When LiSr2Ge3 in Fmmm is calculated with HSE06 + spin-orbit coupling, the σ_cc/τ at zero doping and T = 300 K is 36 ×10¹⁸ per Ω m s, the σ_cc/τ at zero doping and T = 600 K is 36 ×10¹⁸ per Ω m s and the σ_cc/τ at zero doping and T = 900 K is 36 ×10¹⁸ per Ω m s.